DFT results

1. GdOs$_2$B$_2$ in Fddd, orthorhombic: PBE+U largest local spin magnetic moment μ$_{spin}$ 6.890 Bohr magnetons
2. MgFeF$_4$ in Cmmm, orthorhombic: PBEsol largest local spin magnetic moment μ$_{spin}$ 3.666 Bohr magnetons